- Al2Ca3O6 [I4/mmm]: r2SCAN meta-GGA elastic constant C11 230 GPa, elastic constant C12 175 GPa, elastic constant C13 66.1 GPa, elastic constant C33 279 GPa, elastic constant C44 80.2 GPa, elastic constant C66 160 GPa
- Cu5PdSc6 [Cmmm]: r2SCAN meta-GGA elastic constant C44 48.0 GPa, elastic constant C55 47.5 GPa, elastic constant C66 36.0 GPa
- rhombohedral Sb2Te3 [R-3m]: r2SCAN+rVV10 elastic constant C11 77.3 GPa, elastic constant C12 19.4 GPa, elastic constant C13 18.7 GPa, elastic constant C33 33.2 GPa, elastic constant C44 20.8 GPa, elastic constant C14 -10.8 GPa
- InY3P [Pnma]: r2SCAN+rVV10 elastic constant C44 44.6 GPa, elastic constant C55 41.2 GPa, elastic constant C66 56.3 GPa
- CuBSe2 [Pna2_1]: r2SCAN meta-GGA elastic constant C11 170 GPa, elastic constant C12 66.4 GPa, elastic constant C13 45.9 GPa, elastic constant C22 172 GPa, elastic constant C23 46.3 GPa, elastic constant C33 207 GPa
- Hf3CP [Cmcm]: r2SCAN meta-GGA elastic constant C44 86.1 GPa, elastic constant C55 138 GPa, elastic constant C66 155 GPa
- Ga3RhBa2 [P6_3/mmc]: r2SCAN meta-GGA elastic constant C11 53.9 GPa, elastic constant C12 21.9 GPa, elastic constant C13 37.7 GPa, elastic constant C33 130 GPa, elastic constant C44 33.2 GPa
- ZrScP [Pnma]: r2SCAN meta-GGA elastic constant C44 78.9 GPa, elastic constant C55 65.8 GPa, elastic constant C66 100 GPa
- Ti3VAl2 [Cmmm]: r2SCAN meta-GGA elastic constant C44 97.4 GPa, elastic constant C55 100 GPa, elastic constant C66 15.1 GPa
- In2Ta2NbS6 [R32]: r2SCAN meta-GGA elastic constant C11 149 GPa, elastic constant C12 37.3 GPa, elastic constant C13 6.3 GPa, elastic constant C33 20.8 GPa, elastic constant C44 11.7 GPa, elastic constant C14 0.4 GPa
- AlNiYb [P-62m]: r2SCAN meta-GGA elastic constant C11 129 GPa, elastic constant C12 56.6 GPa, elastic constant C13 78.3 GPa, elastic constant C33 110 GPa, elastic constant C44 51.3 GPa
- PtSc [Pnma]: r2SCAN meta-GGA elastic constant C44 45.5 GPa, elastic constant C55 40.2 GPa, elastic constant C66 58.3 GPa
- C26H40O2 [P-1]: r2SCAN+rVV10 elastic constant C11 49.2 GPa, elastic constant C12 12.3 GPa, elastic constant C13 16.8 GPa, elastic constant C22 15.1 GPa, elastic constant C23 8.1 GPa, elastic constant C33 16.5 GPa
- Ba8In2Ga [C2/m]: r2SCAN meta-GGA elastic constant C11 24.4 GPa, elastic constant C12 9.5 GPa, elastic constant C13 7.9 GPa, elastic constant C22 31.6 GPa, elastic constant C23 9.1 GPa, elastic constant C33 24.7 GPa
- In5ZnZr6 [Cmmm]: r2SCAN meta-GGA elastic constant C44 85.0 GPa, elastic constant C55 85.6 GPa, elastic constant C66 47.7 GPa
- Al3AuIrNiZr3 [P-6]: r2SCAN meta-GGA elastic constant C11 248 GPa, elastic constant C12 88.1 GPa, elastic constant C13 127 GPa, elastic constant C33 210 GPa, elastic constant C44 102 GPa